Simulation summary

BaCuN in P-1, neutral O interstitial, 36-atom cell, from the pure elements by r²SCAN → formation energy -2.20 eV
BeSe2Zn in Pmc2_1, neutral zinc-on-beryllium antisite defect, 32-atom cell, from the pure elements by HSE → formation energy 0.17 eV
Cl6IrMgRb in P312, neutral krypton at an interstitial site, 27-atom cell, from the pure elements by SevenNet-0 (machine-learned potential) → formation energy 1.29 eV
C49 Si2Ti, neutral vacancy on the titanium sublattice, 30-atom cell, Ti-rich by PET-OMAD-S (machine-learned potential) → formation energy 2.95 eV
Al2B2Fe2Pd in Cmmm, neutral iron-on-aluminum antisite defect, 35-atom cell, from the pure elements by MACE-MPA-0 (machine-learned potential) → formation energy 0.82 eV
Zr4GaGeC2 in P-6m2, neutral Zr interstitial, 32-atom cell, from the pure elements by HSE (remark: doubtful: it includes the strain energy of another functional's geometry) → formation energy 1.39 eV
Ta3Mo2 in I4/mmm, neutral H interstitial, 25-atom cell, Mo-rich by GGA-PBEsol → formation energy -0.38 eV
FrH2Na in P4/nmm, neutral vacancy on the hydrogen sublattice (4-fold site), 32-atom cell, from the pure elements by BEEF-vdW (remark: doubtful: it includes the strain energy of another functional's geometry) → formation energy 1.01 eV